Calculated properties

Q: What does TASK on r²SCAN geometries give for the P6₃mc phase of InN with 2.78% of its nitrogen atoms replaced by tellurium (8.9×10²⁰ cm⁻³) (periodically doped with neutral impurities, r2SCAN cell parameters from before doping, excluding SOC) (remark: not checked against measurements)?
A: The root-mean-square matrix element for electron scattering by dopants, multiplied by the cell volume, at wavevector transfer 0.55 Å⁻¹ and 1.44 eV from the band edge is 63 eV Å³.

Task: estimate the DFT (r2SCAN) result for the F-43m InSb host with selenium incorporated at 6.25% of the antimony lattice positions (9.0×10²⁰ cm⁻³) (ordered doping with neutral centers, lattice parameters constrained to undoped r2SCAN+rVV10 values, excluding spin-orbit coupling) (remark: not checked against measurements; the doped cell's gap is inverted).
Answer: root-mean-square matrix element for electron scattering by dopants, multiplied by the cell volume, at wavevector transfer 0.96 Å⁻¹ and 0.72 eV from the band edge 95 eV Å³